| Crystal | Symmetry | System | Theory | Result |
|---|---|---|---|---|
| CoAl3 (11-20) surface | R-3m, #166 | 5.6 Å film | DFT-PBEsol | nearest-neighbor distance averaged over all atoms 2.454 Å; film thickness measured between the outermost atomic centers 4.397 Å; closest atom–atom distance 2.319 Å |
| Ti2N2O (010) surface | Cmc2_1, #36 | 9.1 Å film | DFT-PBE | nearest-neighbor distance averaged over all atoms 1.825 Å; film thickness measured between the outermost atomic centers 8.809 Å; closest atom–atom distance 1.762 Å |
| Ga2SeS | P6_3mc, #186 | 2D sheet, 1 layer | PBE+D3(BJ) | nearest-neighbor distance averaged over all atoms 2.420 Å; thickness d from the bottommost to the topmost atom 4.750 Å; unit-cell edge length a 3.692 Å |
| HfIrSi2 (100) surface | Pmn2_1, #31 | 12.1 Å film | DFT-PBE | nearest-neighbor distance averaged over all atoms 2.513 Å; film thickness measured between the outermost atomic centers 10.53 Å; closest atom–atom distance 2.338 Å |